Computed values

diffusion of the pair of substitutional Si and a vacancy on Cu sites along the (112)[1-10] symmetric tilt grain boundary in θ-CuAl2 | RPBE (remark: not checked against measurements) | segregation energy referenced to the identical defect in bulk CuAl₂ (negative values favor segregation) -0.34 eV
diffusion of the Al vacancy along the coincidence interface of Al-terminated θ-CuAl2(001) with N-terminated WC-type TaN(0001), 3:15 lattice match, 15° rotation, strains of 0.1% and -3.7% in TaN | PBEsol (remark: the same calculation in r2SCAN missed its lab check; an idealized interface) | segregation energy referenced to the identical defect in bulk CuAl₂ (negative values favor segregation) -0.92 eV